First-principles data

Nb₄TaTi₃ (Im3̄m, no. 229) by PBE → modulus of rigidity (G) 24 GPa, elastic modulus 67 GPa
CrO₂H (R3m, no. 160) by r2SCAN+U → modulus of rigidity (G) 53 GPa, elastic modulus 140 GPa